Calculated properties

Compound; Symmetry; Case; Functional; Remark; Result
VWTaC3; P3m1; (11-20) face, 7.6 Å film; PBEsol; -; N(E) within ~0.2 eV of E_F 0.541 states/eV per atom
ZrTiSn; P-62m; (10-10) face, 19.3 Å film; r2SCAN+SOC; -; N(E) within ~0.2 eV of E_F 0.853 states/eV per atom
TaCoTe5; Cmcm; sheet, 2 layers; MS-B86bl; -; N(E) within ~0.2 eV of E_F 0.490 states/eV per atom
ScHfGe4; Amm2; (0 1 0) face, 7.6 Å film; r2SCAN-L; -; N(E) within ~0.2 eV of E_F 0.668 states/eV per atom
GdOs2Si2; I4/mmm; -; r2SCAN; -; "N(E) within ~0.2 eV of E_F 0.546 states/eV per atom; spin polarization near E_F -11.77 %; max. atomic spin moment m_s 6.823 μ_B"
La2Fe3; P-3m1; -; PBEsol; -; "N(E) within ~0.2 eV of E_F 1.084 states/eV per atom; spin polarization near E_F 12.06 %; Hill-averaged shear modulus G_H 16.20 GPa; Hill Young's modulus E_H 41.69 GPa; elastic constant C11 111.6 GPa; elastic constant C12 39.69 GPa"
Zr2Mo2C3; R3m; (11-20) face, 7.9 Å film; r2SCAN+SOC; -; N(E) within ~0.2 eV of E_F 0.599 states/eV per atom
Hg2CuTi-type Mn2CoGa; -; -; N12; doubtful; "N(E) within ~0.2 eV of E_F 0.326 states/eV per atom; Fermi velocity averaged over the Fermi surface 1.680 10⁵ m/s; spin polarization near E_F 73.55 %; max. atomic spin moment m_s 2.397 μ_B"
V5Au; Cmmm; -; WC; -; N(E) within ~0.2 eV of E_F 0.954 states/eV per atom
Y2NiN2; I4/mmm; (1 1 0) face, 9.7 Å film; PBEsol; -; N(E) within ~0.2 eV of E_F 0.201 states/eV per atom
Ta2Co3Cu3; Cm; (010) surface, 5.4 Å film; LDA; -; N(E) within ~0.2 eV of E_F 1.107 states/eV per atom
Mg4Ag5Zn; P4/mmm; (110) surface, 9.2 Å film; PBEsol; doubtful; N(E) within ~0.2 eV of E_F 0.374 states/eV per atom
YNbSi; I4/mmm; (1 0 0) face, 7.9 Å film; optPBE-vdW; -; N(E) within ~0.2 eV of E_F 1.200 states/eV per atom
SrPtZn; P6_3/mmc; (11-20) face, 8.7 Å film; vdW-DF2; doubtful; N(E) within ~0.2 eV of E_F 0.394 states/eV per atom
Ba2CaIn2Sb4; C2/m; -; PBEsol; -; N(E) within ~0.2 eV of E_F 0.210 states/eV per atom
Ta2ReS5Se; Cm; isolated sheet, 1 layer; HISS+SOC; -; N(E) within ~0.2 eV of E_F 0.324 states/eV per atom
BaMn2Bi2; I4/mmm; (101) surface, 8.6 Å film; PBEsol; not the ground state; "N(E) within ~0.2 eV of E_F 0.927 states/eV per atom; spin polarization near E_F -9.31 %; max. atomic spin moment m_s 3.647 μ_B"
HfTiTa2Ge2; I4mm; (1 0 0) face, 3.8 Å film; r2SCAN; -; N(E) within ~0.2 eV of E_F 1.262 states/eV per atom
RhPtNiGa; F-43m; -; N12; -; "N(E) within ~0.2 eV of E_F 1.191 states/eV per atom; Fermi velocity averaged over the Fermi surface 1.865 10⁵ m/s; spin polarization near E_F -58.10 %; max. atomic spin moment m_s 0.496 μ_B"
EuPd3; -; (111) surface slab, about 7 Å thick, with Sc for the outermost Eu; HSE03; -; "N(E) within ~0.2 eV of E_F 0.303 states/eV per atom; spin polarization near E_F 14.81 %; max. atomic spin moment m_s 6.107 μ_B"
Pt2Ag3; R-3m; (10-11) face, 4.8 Å film; r2SCAN+SOC; -; N(E) within ~0.2 eV of E_F 0.506 states/eV per atom
Ir2Ni5Ga; Fmmm; (1 1 0) face, 6.3 Å film; PBEsol; -; "N(E) within ~0.2 eV of E_F 1.476 states/eV per atom; spin polarization near E_F -19.33 %; max. atomic spin moment m_s 0.514 μ_B"
NbPtPd4; Cmmm; -; r2SCAN+SOC; -; N(E) within ~0.2 eV of E_F 0.649 states/eV per atom
Ta7Cr6; R-3m; (10-11) face, 4.2 Å film; HSE06; -; N(E) within ~0.2 eV of E_F 0.842 states/eV per atom